{"compound": "Al-terminated NiAl(100) slab with C substituted at one Al site 5.7 Å below the surface", "system": "C relaxes off the site", "method": "RPBE on rescaled rev-vdW-DF2 geometries", "remark": "the same calculation in rev-vdW-DF2 missed its lab check on pure metals; the clean slab may be magnetic; a host atom moved far off its site; metastable, as a structure with a displaced host atom lies lower", "reaction energy for C substitution on the Al site, consuming CH4(g) and producing 2 H2(g) and Al(s) [eV]": 5.50}
{"compound": "α-cristobalite SiO2(101) with 4.9 single silanols per nm²", "system": "reaction O-H* + SnEt4 → O-SnEt3* + C2H6 (first ligand exchange), 1.63 nm² cell", "method": "r2SCAN+rVV10", "remark": "charges from the smooth valence density", "effective Bader charge at the TS geometry of the O atom taking part in the reaction [e]": -1.50, "effective Bader charge at the TS geometry of the H atom taking part in the reaction [e]": 0.36, "effective Bader charge at the TS geometry of the Sn atom taking part in the reaction [e]": 1.56, "effective Bader charge at the TS geometry of the C atom taking part in the reaction [e]": -0.37}